crystal & space group & system & functional & density of states N(E) averaged over approximately EF ± 0.4 eV [states/eV per atom] \\
\hline
ScHf3N2 & P-3m1 & neutral Sc-on-Hf antisite, 36-atom cell & r2SCAN+D3(BJ) & 0.648 \\